First-principles data

Q: What does rev-vdW-DF2 give for the reaction CH2C(C)O* → CH2* + CCO* on Ru(10-11) (remark: not checked against measurements)?
A: The energy of reaction with all species adsorbed separately is -0.26 eV.